Calculated properties

tetragonal V4N3(100) slab [No. 139], film 6.1 angstroms in thickness by DFT-HSE06 (remark: doubtful: it includes the strain energy of another functional's geometry) => surface energy σ 1.56 J/m2
orthorhombic BaCaCdPAs(100) slab [No. 36], film 4.4 angstroms in thickness by DFT-PBEsol => surface energy σ 0.82 J/m2
orthorhombic LaY3As4 [No. 65], neutral arsenic vacancy defect (v_{As}) (next to 2 La and 4 Y), 48-atom cell, μi = μi(pure element) by DFT-PBEsol => ΔEf 3.10 eV
hexagonal MgScGa(10-10) slab [No. 194], film 4.1 angstroms in thickness by MACE-MPA-0 (machine-learned potential) => surface energy σ 1.28 J/m2
trigonal Zr6Al2P [No. 157] by DFT-r2SCAN => electronic density of states near the Fermi level (within about 0.4 eV) 0.916 states/eV per atom
IrPt [I41/amd], (001) surface, 7.8 Å film by optPBE-vdW (remark: doubtful) => electronic density of states near the Fermi level (within about 0.2 eV) 1.306 states/eV per atom
monoclinic IrSiTe(100) slab [No. 14], film 11.5 angstroms in thickness by HSEsol => calculated lowest direct band-gap energy E_dir 1.004 eV
rhombohedral Ti5W3C4 [No. 160], vanadium substituting for tungsten (site 3 of 3), 1 out of 12 by DFT-r2SCAN => lattice parameter a 3.030 Å, unit cell dimension c 57.82 Å, avg. dopant–NN distance (3 neighbors) 2.035 Å, ΔV/V (per-atom volumes) -0.262 %
trigonal MgCd3SeTe3 [No. 156], neutral tellurium on the cadmium site (Te_{Cd}) (next to 1 Se and 3 Te), 32-atom cell, μi = μi(pure element) by optPBE-vdW (remark: doubtful: it includes the strain energy of another functional's geometry) => ΔEf 2.31 eV
Cs2Al2P2S [C2/m], (010) surface, 5.9 Å film by WC (remark: doubtful: it includes the strain energy of another functional's geometry) => surface energy σ 0.49 J/m2
trigonal NiCo2Pt [No. 156] by DFT-PBEsol => calculated band gap Eg 0.00 eV
hexagonal BaSrAu4 [No. 191] by rMS-RPBEl => electronic density of states near the Fermi level (within about 0.4 eV) 0.351 states/eV per atom